formula	space group	system	theory	remark	result
4H-SiC	-	(10-10) facet, 8.0 Å thick hydrogen-passivated film	PW91	-	electron affinity (EA) 2.3 eV
defect chalcopyrite Ga2CdTe4	-	neutral point defect v_{Cd}, pure-element reservoirs, 35-atom supercell	r²SCAN	doubtful: it includes the strain energy of another functional's geometry	energy of formation 2.3 eV
Ge3SiO8	C2	point defect Sb_{Ge} (site 2 of 2), sublattice concentration 1/6	PBE	-	total magnetization of the cell 1 μ_B; maximum local spin moment 0.475 μ_B
MgLa4OS6	P63mc	neutral point defect Mg_{La} (10-fold site), pure-element reservoirs, 24-atom supercell	MACE-MPA-0 (machine-learned potential)	-	energy of formation 3.2 eV
cubic Na3SbSe4	-	-	PBE0	-	theoretical bandgap energy 2.6 eV
HfY	C2/m	-	PBEsol	-	theoretical bandgap energy 0.0 eV
ScAl2P3	P-6m2	(11-20) surface, 7.3 Å film	PBEsol	-	density of states within about 0.2 eV of the Fermi energy 0.269 states/eV per atom
NbMo2	P-3m1	(0001) surface, 14.0 Å film	PW91	doubtful: it includes the strain energy of another functional's geometry	surface energy σ 3.0 J m⁻²
Pd2GeSi	Pmn21	(100) surface, 5.2 Å film	PBEsol	-	average nearest-neighbour interatomic distance 2.408 Å; film thickness (nucleus to nucleus) 3.317 Å; minimum atomic pair distance r_min 2.368 Å
CdBiS2Br	C2/m	(100) surface, 13.3 Å film	HSE06@PBE	-	ionisation energy 5.7 eV
PbHgSTe	R3m	-	PBEsol	-	lattice constant a 4.797 Å; unit cell dimension c 18.71 Å; theoretical density 7.581 g/cm^3; average nearest-neighbour interatomic distance 2.724 Å; minimum atomic pair distance r_min 2.623 Å
HfZrS4	C2/m	sheet, 2 layers	LDA	-	hole effective mass (harmonic mean over directions) 0.234 m_e
TiLi2O3	C2/c	(010) facet, 8.6 Å thick	revPBE	doubtful: it includes the strain energy of another functional's geometry	surface energy σ 1.8 J m⁻²
SrHg	Pm-3m	Ga substituting for Hg, 1 in 16	r²SCAN	-	substitution energy 0.3 eV
Al2Ga2P3As	Cm	(010) facet, 7.9 Å thick	r2SCAN+rVV10	-	electron affinity (EA) 4.2 eV
InPd2Sb	Pmma	(100) facet, 10.5 Å thick	r²SCAN	-	work function 4.4 eV
InAgCs2Cl6 double perovskite	Fm-3m	-	PBE	doubtful	orientationally averaged electronic relative permittivity εr,∞ 3.916; n_avg (long-wavelength limit, mean over directions) 1.979
Ga3InSeS3	P3m1	point defect P_{Se}, sublattice concentration 1/4	PBE0+D3(BJ)	doubtful	theoretical largest gap near EF 1.469 eV; total magnetization of the cell 0.500 μ_B; maximum local spin moment 0.137 μ_B
Al2NiCu	P4/mmm	-	r²SCAN	-	theoretical bandgap energy 0.0 eV
LaAgO2	P63/mmc	neutral La-on-Ag antisite, 32-atom cell, from the pure elements	PBE	-	energy of formation -1.6 eV
IrMn3	P63/mmc	(0001) facet, 4.0 Å thick	PBE	doubtful	work function 5.0 eV
rutile (TiO2)	-	(110) facet, 6.4 Å thick	LDA	-	average nearest-neighbour interatomic distance 1.835 Å; film thickness (nucleus to nucleus) 5.925 Å; minimum atomic pair distance r_min 1.760 Å
Pb2GeSi3C6	P31m	-	LAK	-	hole effective mass (harmonic mean over directions) 0.430 m_e
Pb2CaSrO6	I-42m	-	PBEsol	-	theoretical density 7.374 g/cm^3; average nearest-neighbour interatomic distance 2.229 Å; lattice constant a 5.794 Å; unit cell dimension c 8.561 Å; average distance from Pb to its 6 nearest neighbors 2.154 Å